PrVO4 [I41/a]; derived from first-order quasi-harmonic phonons in HSE06 (with r²SCAN's k-mesh correction); adiabatic-to-isothermal elastic relaxation strength at 300 K with the HSE06 hybrid functional: 8.26 parts per thousand
Ca<sub>2</sub>AgTaO<sub>6</sub> [P2<sub>1</sub>/m]; derived from first-order quasi-harmonic phonons in HSE06 (with r²SCAN's k-mesh correction); adiabatic-to-isothermal elastic relaxation strength at 300 K with the HSE06 hybrid functional: 6.44 parts per thousand
ZnAl<sub>2</sub>GeN<sub>4</sub> [Pmn2<sub>1</sub>]; derived from first-order quasi-harmonic phonons in HSE06 (with r²SCAN's k-mesh correction); adiabatic-to-isothermal elastic relaxation strength at 300 K with the HSE06 hybrid functional: 2.79 parts per thousand
chalcopyrite ZnGeAs2 [I-42d]; derived from first-order quasi-harmonic phonons in HSE06 (with r²SCAN's k-mesh correction); adiabatic-to-isothermal elastic relaxation strength at 300 K with the HSE06 hybrid functional: 5.19 parts per thousand